{"formula": "KNa4In2", "sg": "Pmmn", "xc": "r2SCAN+rVV10, from the optical spectrum", "plasma energy of the free electrons [eV]": 3.13}
{"formula": "PbGaO(PO4)", "sg": "P212121", "xc": "r²SCAN", "volume [Å³ per atom]": 13.3}
{"formula": "ordered Sr0.5Ca0.5Pb2Sn", "sg": "P4/mmm", "xc": "r2SCAN, for the best-conducting or the mean polarisation", "energy of the lowest plasmon for the best-conducting or the mean polarisation [eV]": 12.56}
{"formula": "pyrochlore Pb2Ta2O7", "sg": "Fd-3m", "xc": "HSE06, of the electrons alone, at long wavelengths", "birefringence": 0.000, "refractive index": 2.378}
{"formula": "PtAg3", "sg": "Pm-3m", "xc": "isotropic Eliashberg theory in PBEsol", "superconducting temperature by isotropic Eliashberg theory [K]": 0.0}
{"formula": "ZnBN", "sg": "R-3m", "xc": "r2SCAN+rVV10, for the best-conducting or the mean polarisation", "energy of the lowest plasmon for the best-conducting or the mean polarisation [eV]": 4.73}
{"formula": "ScHS", "sg": "P-6m2", "xc": "r2SCAN+D4", "density-of-states mass of the electrons [mₑ]": 1.68, "electrons' least distance to the next band, among the states near their edge [eV]": 0.00, "electron mass in the lightest direction [mₑ]": 0.65, "electron mass in the heaviest direction [mₑ]": 2.75, "electrons' distance to the next band at their edge [eV]": 0.00, "density-of-states mass of the holes [mₑ]": 0.22}
{"formula": "sulvanite Cu3VS4", "sg": "P-43m", "xc": "r²SCAN", "static dielectric constant": 7.2}
{"formula": "TlSe-type In0.5Ga0.5Te", "xc": "HSE", "formation energy [eV per atom]": -0.37}
{"formula": "ordered Ta0.5Nb0.5SeCl", "sg": "P3m1", "xc": "optB86b-vdW", "volume [Å³ per atom]": 20.8}
{"formula": "Hf2O2(CO3)F2", "sg": "Amm2", "xc": "HSE", "net magnetic moment [μB per atom]": 0.00}
{"formula": "dzharkenite (iron diselenide)", "xc": "r2SCAN+rVV10", "density [g/cm³]": 7.48, "energy above competing phases [meV/atom]": 26, "cohesive energy [eV/atom]": 3.76, "measured": "density = 7.34 g/cm³ (dzharkenite, pyrite type, from X-ray cell)"}
{"formula": "Ba2OBr2", "sg": "Ibam", "xc": "r2SCAN+rVV10", "density [g/cm³]": 4.83, "energy above competing phases [meV/atom]": -29, "cohesive energy [eV/atom]": 4.80}
{"formula": "LiBa4Ta3O12 (lithium barium tantalum oxide)", "sg": "R3m", "xc": "r²SCAN", "density [g/cm³]": 7.66, "energy above competing phases [meV/atom]": 44, "cohesive energy [eV/atom]": 6.59}
{"formula": "ordered K0.5Li1.5Bi", "sg": "P63/mmc", "xc": "r²SCAN", "net magnetic moment [μB per atom]": 0.00}
{"formula": "NaY2AgS4", "sg": "P2/m", "xc": "r²SCAN", "energy above competing phases [meV/atom]": 21}